Calculated properties

At the r2SCAN+rVV10 level, rhombohedral SnSc$_3$Rb$_3$Se$_8$ (R$\bar{3}$m) shows an absolute value of eQV_zz/h at the scandium nucleus of 1.77 MHz, a highest-frequency Sc NQR line of 0.366 MHz, a V$_{zz}$(Sn) of -1.64 ×10²¹ V/m² and an asymmetry parameter η of the Sn EFG tensor of 0.00.

According to r2SCAN meta-GGA, tetragonal IrRuBaGe$_2$ (I$\bar{4}$m2) has a Drude plasma frequency of 3.49 eV, a root-mean-square Fermi velocity of 5.16 ×10⁵ m/s, a resistivity–mean free path product (ρλ) of 21.4 ×10⁻¹⁶ Ω m², a lowest plasma frequency ω$_p$ of 2.95 eV, a maximum plasma frequency of 4.38 eV and a product of bulk resistivity and mean free path (ρ$_{0λ}$) along the optimal axis of 13.4 ×10⁻¹⁶ Ω m².

At the r2SCAN meta-GGA level, rhombohedral AuCo$_2$Si$_4$ (R$\bar{3}$m) shows a C$_{abs}$/V of a small sphere in water (400–700 nm) of 17 μm²/μm³ and a C$_{abs}$/V of a small sphere in water (700–1350 nm) of 5.5 μm²/μm³.

At the r2SCAN + SOC level, cubic Fe$_{21}$Cr$_2$B$_6$ (Fm$\bar{3}$m) shows a spin-only magnetisation of 1.71 T.

At the r2SCAN+U level, triclinic Sr$_6$MnInB$_6$O$_{18}$ (P$\bar{1}$) shows a stiffness coefficient c$_{11}$ of 151 GPa, a stiffness coefficient c$_{12}$ of 67.8 GPa, a stiffness coefficient c$_{13}$ of 57.1 GPa, a stiffness coefficient c$_{22}$ of 148 GPa, a stiffness coefficient c$_{23}$ of 72.7 GPa and a stiffness coefficient c$_{33}$ of 165 GPa.

At the r2SCAN meta-GGA level, orthorhombic Al$_5$Ir$_6$Hf (Immm) shows a K$_0$ of 242 GPa.

According to r2SCAN shifted to the HSE06 gap, Rb3Co(CN)6 (P21/c) has a RI at 589 nm (along b) of 1.59, a n (λ = 589 nm, E at 14° to c) of 1.60 and a principal refractive index at 589 nm (32° from a) of 1.60.

According to r2SCAN+U, monoclinic CrMgCaO$_4$F (C2/c) has a max. atomic-sphere spin moment m$_s$ of 0.78 μB.